Calculated properties

Within rev-vdW-DF2, the band of the O-H stretch of weakly hydrogen-bonded OH bonded to Si (one mode per cell) at the reacting site before the step Zn-O-H* + Hf(NMe2)4 → Zn-O-Hf(NMe2)3* + HNMe2 (earlier: ZnMe2 binds at O-H and loses Me as CH4, then H2O replaces the grafted group's Me with OH, releasing CH4) on (101) surface of α-cristobalite SiO2 with 4.9 Q³ silanols/nm² (1.6 nm² per periodic cell) (remark: such values missed their lab check in r2SCAN+rVV10) is found to have a harmonic wavenumber of 3548 cm-1.
Within r²SCAN+rVV10, a gain peak (mostly the N-H stretch of NH bonded to two Si; the higher in wavenumber of 2 such) in the infrared difference spectrum (after less before, reacting groups only, field normal to the surface, 20 cm-1 line width) of the step N-H* + Hf(NMe2)4 → N-Hf(NMe2)3* + HNMe2 on β-Si3N4(10-10) with 4.5 NH2 and 4.5 NH per nm² (1.3 nm² cell) (remark: such values missed their lab check in r2SCAN+rVV10; the product may have lower forms) is found to have a harmonic wavenumber of 3556 cm-1.
The band of the symmetric Ru-C stretch of CH2 bonded to C and two Ru (one mode per cell) at the reacting site after the step Et* → CH2=CH2* + H* (earlier: Et is adsorbed alone) on clean Ru(0001) surface (1.0 nm² per periodic cell) was studied in r²SCAN+rVV10 (remark: such values missed their lab check in r2SCAN+rVV10; the product may have lower forms), where its harmonic wavenumber equals 390 cm-1 and its harmonic wavenumber with D in place of H equals 379 cm-1.
C on Al's site next to Zn on Al's site in α-Al2O3 (R-3c) (charge +1, C1 symmetry, local vibrational mode: the highest of 3, mainly a stretch of O-C) was studied in HSE06 at r²SCAN's lattice (remark: its lab check passed, but had no case like this), where its harmonic wavenumber equals 1487 cm-1.
Within HSE06 at r²SCAN's lattice, the complex formed by a substitutional P impurity at the N site and a substitutional Mn impurity at the Ga site (PN–MnGa) in hexagonal gallium(III) nitride (charge 0, C3v symmetry, local vibrational mode: the 2nd highest of 2, 2-fold degenerate, in a phonon gap) (remark: its lab check passed, but had no case like this) is found to have a harmonic wavenumber of 442 cm-1.
Within PBEsol, the band of the Si-O stretch of O bonded to Hf and Si (one mode per cell) at the reacting site after the step O-H* + SiMe3(NMe2) → O-SiMe3* + HNMe2 on amorphous HfO2 with 6.7 OH/nm² (1.2 nm² per periodic cell) (remark: such values missed their lab check in r2SCAN+rVV10; one small patch, and a learned potential made the glass; the product may have lower forms) is found to have a harmonic wavenumber of 953 cm-1.
The band of the wag of SiH2 bonded to C and Ge (mixed with the rock of CH3 bonded to Si; Si-C stretch of CH3 bonded to Si; one mode per cell) at the reacting site after the step SiH3CH3(g) → SiH2CH3* + H* (at neighbouring atoms of two dimers in one row (bare Ge and bare Ge)) on Si(001)-2×1 surface without adsorbates (2.4 nm² per periodic cell) was studied in PBEsol (remark: the product may have lower forms), where its harmonic wavenumber equals 635 cm-1.
The complex formed by a substitutional Ti impurity at the Hf site and a substitutional C impurity at the O site (TiHf–CO) in HZO (No. 7) (polar orthorhombic phase, Hf and Zr in alternate (001) planes, charge -2, at a 4-fold site of O, C1 symmetry, local vibrational mode: the only one, mainly a stretch of Ti-C) was studied in r2SCAN (remark: its lab check passed, but had no case like this), where its harmonic wavenumber equals 874 cm-1, its harmonic wavenumber (¹³C in place of ¹²C at the defect's C) equals 848 cm-1 and its harmonic wavenumber (⁴⁶Ti in place of ⁴⁸Ti at a Ti 1.88 Å from the defect's C) equals 876 cm-1.
The O interstitial (O_i) in ZB indium(III) phosphide (charge 0, C1 but nearly Cs symmetry, local vibrational mode: the 3rd highest of 5 found about its light atoms, mostly of atoms other than the defect's O) was studied in HSE06 at r²SCAN's lattice (remark: the defect has a further local mode, which wasn't calculated; may lie within the host's longitudinal optical band), where its harmonic wavenumber (64-site cell, one k-point) equals 362 cm-1.
The band of the Ge-O stretch of O bonded to Ge and Hf (mixed with the Hf-O stretch of O bonded to Ge and Hf; the lower in wavenumber of 2 such; one mode per cell) at the reacting site after the step O-H* + Hf(NMe2)4 → O-Hf(NMe2)3* + HNMe2 on Ge(100)-(2×1), with one OH and one H on each dimer, and every OH on the same side of the row (1.3 nm² cell) was studied in PBEsol (remark: another conformer than in r2SCAN+rVV10; the product may have lower forms), where its harmonic wavenumber equals 319 cm-1.
Within RPBE at r²SCAN's lattice, the complex formed by the H interstitial and a substitutional Al impurity at the Si site (H_i–Al_Si) in 3C-silicon carbide (No. 216) (3C polytype, charge 0, Cs symmetry, local vibrational mode: the 3rd highest of 3, a bend or wag of H across its bond to C, in a phonon gap) (remark: its lab check passed, but had no case like this) is found to have a harmonic wavenumber of 679 cm-1.
Within rev-vdW-DF2, the band of the rock of CH3 bonded to Si (mixed with the antisymmetric Si-C stretch of CH3 bonded to Si; the 2nd highest in wavenumber of 3 such; 2 modes per cell) at the reacting site after the step O-H* + SiMe3(NMe2) → O-SiMe3* + HNMe2 on (110) surface of GaAs with one OH group bonded to each outermost gallium and one hydrogen atom to each outermost arsenic (1.4 nm² per periodic cell) (remark: the product may have lower forms) is found to have a harmonic wavenumber (intensity-weighted mean) of 735 cm-1.
The complex formed by an O self-interstitial and the H interstitial (O_i–H_i) in cubic yttria (charge +1, C1 symmetry, local vibrational mode: the 4th highest of 4, a bend or wag of H across its bond to O) was studied in r2SCAN (remark: the structure may be metastable in r2SCAN), where its harmonic wavenumber equals 834 cm-1 and its harmonic wavenumber (¹⁸O in place of ¹⁶O at an O 0.99 Å from the defect's H) equals 833 cm-1.